amorphous-phase Ga2O3, Ga atom (bonded to 4 O; 3.33 Å from the defect) at interstitial H (charge -1; as H on metal; nearest metals Ga at 1.5 Å, Ga at 1.9 Å, Ga at 2.9 Å, Ga at 3.2 Å and Ga at 3.3 Å); r2SCAN (remark: not checked against measurements; a learned potential made the glass; usually not the lowest form at this charge; without the cell's charged background, about 0.2 eV higher per unit of positive charge; with the core hole its sign may differ); Ga 1s binding energy shift in the initial-state approximation, relative to the Ga mean in the pristine film 0.04 eV; initial-state gallium 1s core-electron binding energy minus that of the same atom without the defect 0.14 eV
methylated a-SiO2 (SiOCH model) with 2.8 Si-CH3 and 1.4 OH per nm², reaction O-H* + Ru(tmm)(CO)3 → O-Ru(CO)3(tmm·H)* (Ru(tmm)(CO)3 = tricarbonyl(trimethylenemethane)ruthenium) at a full inhibitor layer of butyl(dimethylamino)dimethylsilane (bound by SiMe2(nBu)(NMe2) + H* → SiC6H15* + C2H7N; 0.7 per nm²), 1.45 nm² cell, gas at 10 Pa; transition-state theory on ωB97M-V//r2SCAN+rVV10 (remark: not checked against measurements; a higher saddle may lie on the way; an unconfirmed saddle; one patch of a glass that a learned potential made; the product can fall back, so it assumes a further step that takes 1 s; the slab may have a lower form; with estimated vibrations); log10(net TOF / s⁻¹) at 150 °C, without competing reactions -14.6; log10(net TOF / s⁻¹) at 250 °C, without competing reactions -14.2; log10(net TOF / s⁻¹) at 350 °C, without competing reactions -14.1
gas-phase dissociative ionization e⁻ + tBuI → tBu⁺ + I + 2 e⁻, parent molecule: tert-butyl iodide; B2GP-PLYP-D3(BJ)//ωB97X-D3(BJ) (remark: this method's mean absolute error is over its lab check's limit); thermodynamic energy threshold E_thr at 0 K 8.97 eV
interstitial H in amorphous InGaZnO4 of low density (4.75 g/cm³), charge +1, as a hydroxyl whose O is bonded to Zn at 2.02 Å, Zn at 2.12 Å, In at 2.15 Å, with the next O 1.92 Å from H; r2SCAN (remark: a learned potential made the glass; this method's wavenumbers just missed their lab check); harmonic vibrational frequency of the O-H stretch 3486 cm⁻¹; interatomic distance of the O–H bond 0.978 Å; net atomic charge of H from Bader analysis 0.59 e
Al(CH3)I2 adsorbed on the Al-terminated Al3Ti(110) surface; detailed balance with unit sticking on rev-vdW-DF2 (remark: this method missed its lab check on binding energies; some starts fell apart, so it may be short-lived); log10(k_des/s⁻¹) at 200 °C -3.2; log10(k_des/s⁻¹) at 300 °C 0.3; log10(k_des/s⁻¹) at 400 °C 2.8
bixbyite indium(III) oxide, Ag-for-In substitution, on the 24d site with 6 O neighbours at a mean 2.19 Å; HSE06; lowest charge state that is stable -1 e
ordered Ge0.25Si0.75 (#115), Nb-for-Ge substitution, an ordered alloy, with the pure elements as reservoirs; rev-vdW-DF2 with HSE06 band edges (remark: not checked against measurements); midgap formation energy 3.06 eV; lowest-formation-energy charge state at midgap 1 e
amorphous HfO2 with a surface OH density of 6.7 nm⁻², intact adsorbed NEt3, coverage 0.84 per nm²; r2SCAN on r2SCAN+rVV10 geometries (remark: one small patch, and a learned potential made the glass); change in vacuum level on adsorption (after minus before) -0.34 eV
gaseous BClBr, name: bromochloroboron; ωB97X-D3(BJ); E_ZPE 0.113 eV
zinc oxide (ZnO) (#186), Br substituting for O at a prismatic stacking fault (PSF) on (11-20), with a shift of 1/2[1-101], charge +1; r2SCAN (remark: not checked against measurements); segregation energy at the site closest to the fault plane (negative = bound) -0.453 eV
oxygen vacancy in amorphous In–Ga–Zn–O (In:Ga:Zn = 3:1:2), 168-atom sample no. 1; HSE06 (relaxed in HSE06) (remark: a learned potential made the glass; not checked against measurements; the RPA puts such levels lower in energy; corrected for the glass's own relaxation); CTL (+2/0) depth from the CBM, most stable site at each charge -0.63 eV
beta-Si3N4 (P63/m), Sb on Si's site, net spin 1 μB at charge -2 and 0 μB at charge -3; DD-r2SCAN (remark: it has rearranged away from the named sites); (2-/3-) thermodynamic transition level above the valence band edge 5.86 eV; (2-/3-) thermodynamic transition level below the conduction band edge 1.09 eV
gas-phase DEA channel FeCl(CO)2 + e⁻ → FeCl(CO)⁻ + CO; CCSD(T)//ωB97X-D3(BJ) (remark: not checked against measurements; a ground state's spin is unsure); thermodynamic energy threshold E_thr at 0 K -0.95 eV
amorphous oxide of In and Zn in the atomic ratio 1:3, Zn atom (bonded to 4 O; 3.19 Å from the defect) at interstitial H (charge +1; as a hydroxyl; nearest metals Zn at 2.3 Å, In at 2.7 Å, Zn at 2.7 Å, Zn at 2.8 Å and In at 2.8 Å); r2SCAN (remark: such values missed their lab check; a learned potential made the glass); zinc-67 quadrupolar coupling C_Q 35.2 MHz; EFG tensor asymmetry 0.58
OH-terminated amorphous Al2O3 (7.2 OH nm⁻²), reaction OH* + MeSO3H → O3SMe* + H2O (MeSO3H = methanesulfonic acid), 1.11 nm² cell; HSE06-D3(BJ)//r2SCAN+rVV10 (remark: not checked against measurements; one patch of a glass that a learned potential made; the slab has a lower form); energy change of reaction from isolated reactants to adsorbed products -1.78 eV; net reaction energy with reactants and products at infinite separation -0.49 eV; desorption energy E_des of the gas-phase product 1.29 eV
scandium trialuminide (Al3Sc) (#221), self-supporting film (orientation (111), thickness 1.89 nm), 8 atomic layers, with 3.5 F atoms/nm² adsorbed in an ordered layer on the top face, 300 K, current along [10-1]; PBEsol on rescaled r2SCAN geometries (remark: not checked against measurements); ballistic conductance per unit width 8.12 G₀/nm; ballistic conductance per unit area 0.334 ×10¹⁵ S/m²; bulk-normalized ballistic conductance per area 0.580; relative conductivity σ/σ_bulk (constant-τ approximation, same τ for both) 0.298; ballistic conductance normalized to the clean-film value in the same crystallographic direction 0.885